r2SCAN meta-GGA run on cubic CaNiH3 in No. 221 finished: net spin moment = 0.0 μB per atom